Simulation summary

TiGaSi in Cmcm (at 12 GPa) was studied in HSE06 (remark: without LO-TO splitting), where its top zone-centre optical mode equals 447 1/cm.
Within GGA-PBEsol, intermetallic V2MoMn in F-43m is found to have an atomic volume of 12.7 A^3/atom.